Simulation summary

Ru3Sn (space group No. 223), no spin by DFT (r2SCAN) => E_form 0.42 eV per atom
Rb2Se2 (space group No. 189) by HSEsol => total magnetic moment per atom 0.00 μ_B/atom
PbI2 (space group No. 12) by DFT (PBE) => density ρ 4.71 g/cm3, E_hull (compound itself excluded from the hull) 69 meV per atom, E_coh 2.46 eV per atom [measured: PbI2 (P-3m1): density 6.2 g/cm³ (300 K), cohesive energy 139.7 kcal/mol]
NaFe(SO4)2 (space group No. 12) by r2SCAN+U => E_form -1.75 eV per atom
Cs2PbBrF5 (space group Cm) by r2SCAN+rVV10 => density ρ 5.02 g/cm3, E_hull (compound itself excluded from the hull) 64 meV per atom, E_coh 3.59 eV per atom
SrAg (space group No. 221) by DFT (r2SCAN) => total magnetic moment per atom 0.00 μ_B/atom
RbCuHfTe3 (space group No. 63), no spin by DFT (PBE) => V/N 31.6 Å³/atom
CePtSi (space group No. 187) by DFT (r2SCAN) => maximum on-site magnetic moment 0.82 μ_B, μ0M 0.00 T, spin polarization ratio at the Fermi energy (absolute value) 0.0 %, energy advantage of parallel spin alignment over the best alternative arrangement -6.6 meV per magnetic atom